Compound, Case, Functional, Remark, Result
unsupported 6-cation-layer ZrO2 (010) slab cleaved from the antipolar Pbca phase, "indexed with a = 10.1 Å, b = 5.3 Å, c = 5.1 Å, coverage of 5 H2O per 51 Å² on each surface", r2SCAN+rVV10, not checked against measurements; some molecules are loosely bound and turn easily; sensitive to the arrangement of H; the k-mesh can miss a band edge, ionization energy averaged over both surfaces 6.62 eV; electron affinity E_vac − EC (avg. of both sides) 2.24 eV; calculated energy band gap (counting any surface states) 4.39 eV
free-standing (110)-cut membrane of rutile-structured TiO2 (P42/mnm) comprising 2 cationic layers, clean surface, one-shot HSE06 on r2SCAN+rVV10 orbitals and geometries, not checked against measurements; the k-mesh can miss a band edge, ionization energy averaged over both surfaces 8.52 eV
"freestanding (110)-oriented HfO2 thin film 8 cation layers thick, cut from the ferroelectric orthorhombic Pca2_1 phase", "P ∥ c, 3 × (O → NH) per face, 36 Å² cell", one-shot HSE06 on r2SCAN+rVV10 orbitals and geometries, this method missed its lab check; sensitive to the arrangement of H; the k-mesh can miss a band edge, ionization energy from the bulk VBM averaged over both surfaces 6.91 eV
free-standing (110) film of 5 cation layers cut from zinc blende (F-43m) ZnO, "pristine surface, indexed using lattice parameters 4.5, 4.5 and 4.5 Å", HSE06 on r2SCAN+rVV10 geometries, not checked against measurements; the k-mesh can miss a band edge, ionization energy averaged over both surfaces 6.86 eV; electron affinity E_vac − EC (avg. of both sides) 4.04 eV; calculated energy band gap (counting any surface states) 2.83 eV
free-standing (100)-cut membrane of rutile-structured SnO2 (P42/mnm) comprising 6 cationic layers, "both in-plane lattice parameters strained by +2%, bare faces", one-shot HSE06 on r2SCAN+rVV10 orbitals and geometries, this method missed its lab check; the k-mesh can miss a band edge, ionization energy from the bulk VBM averaged over both surfaces 9.20 eV
a free-standing (101) film of 8 cation layers cut from polar orthorhombic (Pca21) Hf0.5Zr0.5O2, "polar axis c, Hf and Zr in alternate planes, 1×2 cell, with 1 × (OH⁻ added on the positive face and H⁺ added on the negative face) per 74 Å² cell", one-shot HSE06 on r2SCAN+rVV10 orbitals and geometries, this method missed its lab check; sensitive to the arrangement of H; the k-mesh can miss a band edge, bulk-based ionization potential (IP) of the positive polar face 6.93 eV; ionization energy from the bulk VBM at the negative polar surface 7.62 eV
a free-standing (10-10) film of 6 cation layers cut from wurtzite (P63mc) GaN, "2×1 cell, with 3 H2O taken up on each face per 33 Å² cell", r2SCAN+rVV10, not checked against measurements; some molecules are loosely bound and turn easily; sensitive to the arrangement of H; the k-mesh can miss a band edge, ionization energy averaged over both surfaces 6.41 eV; electron affinity E_vac − EC (avg. of both sides) 3.82 eV; calculated energy band gap (counting any surface states) 2.59 eV
free-standing (0001) film of 8 cation layers cut from layered hexagonal (P63/mmc) AlN, "pristine surface, indexed using lattice parameters 3.3, 3.3 and 4.1 Å", HSE06 on r2SCAN+rVV10 geometries, not checked against measurements; the k-mesh can miss a band edge, ionization energy averaged over both surfaces 5.82 eV; electron affinity E_vac − EC (avg. of both sides) 1.35 eV; calculated energy band gap (counting any surface states) 4.47 eV
"unsupported monoclinic θ-Al2O3(100) film (C2/m, 3 cation layers)", "pristine surface, indexed using lattice parameters 11.8, 2.9 and 5.6 Å", r2SCAN+rVV10, not checked against measurements; the k-mesh can miss a band edge, IP (surface with the higher vacuum level) 8.51 eV; ionization potential (IP) at the face with the lower vacuum level 5.86 eV; higher-vacuum-level-side electron affinity 4.62 eV; χ (surface with lower E_vac) 1.97 eV; calculated energy band gap (counting any surface states) 3.89 eV